Calculated properties

With PBEsol, we obtain for ordered GaP0.4As0.4Sb0.2 [I-4m2, No. 119] a shear sound speed (polycrystalline) of 2.937 km/s and a ΘD (elastic) of 342.9 K.

Calculations on Mg3Cd3Te5Se [Cm, No. 8] with PET-OMat-S (machine-learned potential) yield a shear sound speed (polycrystalline) of 1.682 km/s and a ΘD (elastic) of 173.2 K.

With PET-MAD-S 1.6 (machine-learned potential), we obtain for SnPbSi4C5Ge [Pm] a shear sound speed (polycrystalline) of 4.082 km/s and a ΘD (elastic) of 558.8 K.

With SevenNet-0 (machine-learned potential), we obtain for ordered Cs1.5Rb0.5LiInCl6 [R3m, No. 160] a shear sound speed (polycrystalline) of 1.264 km/s and a ΘD (elastic) of 137.1 K.

With PBEsol, we obtain for ZrSnGeSi3N8 [R3m, No. 160] a shear sound speed (polycrystalline) of 4.774 km/s and a ΘD (elastic) of 726.7 K.

Calculations on TiGe2O6 [C2, No. 5] with rigid-ion Morse (force field) yield a shear sound speed (polycrystalline) of 2.519 km/s and a ΘD (elastic) of 306.6 K.

Calculations on Sc3In2Ga3BAl3N12 [P3, No. 143] with PET-OMat-S (machine-learned potential) yield a shear sound speed (polycrystalline) of 3.993 km/s and a ΘD (elastic) of 576.6 K.

With r2SCAN, we obtain for Ta6CN2 [P312, No. 149] a shear sound speed (polycrystalline) of 3.182 km/s and a ΘD (elastic) of 443.4 K.